First-principles data

Formula; Space group; Case; Theory; Reciprocal of the direction-averaged inverse hole effective mass [m_e]; ΔE vs. the undeformed cell [meV per atom]; Uniaxial stress (+ tensile, − compressive) [GPa]
wurtzite AlAs; P6_3mc; -2% [0001] uniaxial strain; PBEsol; 0.269; 3.873; -2.662